crystal & symmetry & functional & volume in a learned potential, at its own relaxed structure [Å³ per atom] & formation energy in a learned potential, at its own relaxed structures [eV per atom] & energy above rivals in a learned potential, at its own relaxed structures [meV per atom] \\
\hline
Zr2PSe2 & R-3m, No. 166 & the learned potential PET-MAD, at its own relaxed structure and not DFT's & 23.40 & -1.583 & -11 \\